monoclinic InBiO₄ [P2/c, monoclinic] / G0W0 from r2SCAN, before the exciton / calculated G₀W₀ quasiparticle gap (excitonic effects neglected) 1.02 eV
zinc-blende AlAs [F-43m] / G0W0 from r2SCAN, before the exciton / calculated G₀W₀ quasiparticle gap (excitonic effects neglected) 2.44 eV
inverse spinel zinc orthostannate [Imma, orthorhombic] / G0W0 from r2SCAN, before the exciton / calculated G₀W₀ quasiparticle gap (excitonic effects neglected) 3.23 eV
3C-silicon carbide / G0W0 from r2SCAN, before the exciton / calculated G₀W₀ quasiparticle gap (excitonic effects neglected) 2.57 eV
SrMg2N2 [P-3m1] / G0W0 from r2SCAN, before the exciton / calculated G₀W₀ quasiparticle gap (excitonic effects neglected) 3.41 eV
tetragonal SnZn₂S₄ [I4̄2m, tetragonal] / G0W0 from r2SCAN, before the exciton / calculated G₀W₀ quasiparticle gap (excitonic effects neglected) 3.18 eV
monoclinic indium niobate / G0W0 from r2SCAN, before the exciton / calculated G₀W₀ quasiparticle gap (excitonic effects neglected) 5.06 eV
rhombohedral SnCaF₆ [R3̄, rhombohedral] / G0W0 from r2SCAN, before the exciton / calculated G₀W₀ quasiparticle gap (excitonic effects neglected) 10.66 eV
orthorhombic MgBa₂O₃ [Immm, orthorhombic] / G0W0 from r2SCAN, before the exciton / calculated G₀W₀ quasiparticle gap (excitonic effects neglected) 3.21 eV